{"formula": "substrate-free HfO2 film 6 cation layers thick, cut parallel to the (110) plane of the tetragonal P42/nmc crystal", "case": "indexed on a 3.6 × 3.6 × 5.2 Å cell, at -1.5% biaxial strain, bare", "xc": "one-shot HSE06 on r2SCAN+rVV10 orbitals and geometries", "remark": "not checked against measurements; it may have no barrier to the lower form; only metastable; the k-mesh can miss a band edge", "electron affinity (from the bulk band edge, mean of both faces) [eV]": 2.84}
{"formula": "free-standing (001) slab of monoclinic (P21/c) ZrO2 with 6 cation layers", "case": "with 2 NH3 taken up on each face per 27 Å² cell", "xc": "HSE06 on r2SCAN+rVV10 geometries", "remark": "not checked against measurements; the lowest empty level may be a vacuum state; sensitive to the arrangement of H; the k-mesh can miss a band edge", "electron affinity (mean of both faces) [eV]": 0.68, "calculated band gap (counting any surface states) [eV]": 4.42}
{"formula": "a free-standing (101) film of 5 cation layers cut from tetragonal (P42/nmc) Hf0.5Zr0.5O2", "case": "indexed on a 3.6 × 3.6 × 5.2 Å cell, Hf and Zr in alternate planes, with 3 H2O taken up on each face per 45 Å² cell", "xc": "one-shot HSE06 on r2SCAN+rVV10 orbitals and geometries", "remark": "not checked against measurements; it may have no barrier to the lower form; sensitive to the arrangement of H; only metastable; the k-mesh can miss a band edge", "electron affinity (from the bulk band edge, face with the higher vacuum level) [eV]": 1.18, "electron affinity (from the bulk band edge, face with the lower vacuum level) [eV]": 0.89}